Calculated properties

When a (0001)-oriented surface of rhombohedral FeCu₂Al₄ (R3̄m, no. 166) (thickness t = 6.6 Å) is calculated with PBEsol+SOC, the density of states within about 0.2 eV of the Fermi energy is 0.446 states/eV per atom, the maximum site-projected spin moment is 0.584 μ_B and the max. abs. orbital moment on a single atom is 0.029 μ_B.

When a (001)-oriented surface of monoclinic Pd₂Zn₃Al₂ (C2/m, no. 12) (thickness t = 12.6 Å) is calculated with BLYP, the density of states within about 0.2 eV of the Fermi energy is 0.397 states/eV per atom.

We ran optB86b-vdW on the (001) surface of CoGe (Pnma) (12.1 Å film) and found that its density of states within about 0.2 eV of the Fermi energy is 0.761 states/eV per atom.

We ran DFT-LDA on a (100)-oriented surface of tetragonal V₈Cr (I4/mmm, no. 139) (thickness t = 13.3 Å) and found that its density of states within about 0.2 eV of the Fermi energy is 1.296 states/eV per atom.

We ran HSE06 hybrid DFT on a (110)-oriented surface of tetragonal WPd₂Ag (P4/mmm, no. 123) (thickness t = 5.9 Å) and found that its density of states within about 0.2 eV of the Fermi energy is 0.358 states/eV per atom.

We ran DFT (PBEsol) on a (101)-oriented surface of tetragonal HfTi₂Al₄ (I4/mmm, no. 139) (thickness t = 12.4 Å) and found that its density of states within about 0.2 eV of the Fermi energy is 0.906 states/eV per atom.

We ran r2SCAN meta-GGA on tetragonal HoAgTe₂ (P4̄2₁m, no. 113) and found that its density of states within about 0.2 eV of the Fermi energy is 0.710 states/eV per atom, its spin polarisation in the vicinity of the Fermi level is -72.06 % and its maximum site-projected spin moment is 3.781 μ_B.

When a (100)-oriented surface of tetragonal RhCo₈ (I4/mmm, no. 139) (thickness t = 14.9 Å) is calculated with r2SCAN meta-GGA, the density of states within about 0.2 eV of the Fermi energy is 0.779 states/eV per atom, the spin polarisation in the vicinity of the Fermi level is -64.58 % and the maximum site-projected spin moment is 2.172 μ_B.

When a (110)-oriented surface of cubic SrNiSi (P2₁3, no. 198) (thickness t = 8.8 Å) is calculated with HSE06 hybrid DFT, the density of states within about 0.2 eV of the Fermi energy is 0.325 states/eV per atom.

When a (100)-oriented surface of orthorhombic Ru₂Ni₃Al₅ (Cmmm, no. 65) (thickness t = 6.1 Å) is calculated with HSE06 hybrid DFT, the density of states within about 0.2 eV of the Fermi energy is 0.392 states/eV per atom.

We ran DFT (PBEsol) on a (112̄0)-oriented film of CaNbB₄ (around 8 angstroms thick, outermost calcium swapped out for magnesium) and found that its density of states within about 0.2 eV of the Fermi energy is 0.431 states/eV per atom.

We ran HSE06 hybrid DFT on the (101) surface of V5Mo4Rh (P4/mmm) (11.9 Å film) and found that its density of states within about 0.2 eV of the Fermi energy is 0.652 states/eV per atom.

We ran r2SCAN+rVV10 on tetragonal CaMnIrGe₂ (I4̄m2, no. 119) and found that its density of states within about 0.2 eV of the Fermi energy is 0.336 states/eV per atom, its spin polarisation in the vicinity of the Fermi level is 9.79 % and its maximum site-projected spin moment is 3.299 μ_B.

We ran DFT (PBEsol) on a (110)-oriented surface of monoclinic La₃Au₂As₄ (C2/m, no. 12) (thickness t = 7.9 Å) and found that its density of states within about 0.2 eV of the Fermi energy is 0.376 states/eV per atom.

When the (110) surface of TaNb2Al (P4/mmm) (9.5 Å film) is calculated with r2SCAN+SOC, the density of states within about 0.2 eV of the Fermi energy is 0.868 states/eV per atom.

When tetragonal CuGa₂Te₄ (I4̄2m, no. 121) is calculated with DFT (PBEsol), the density of states within about 0.2 eV of the Fermi energy is 0.457 states/eV per atom.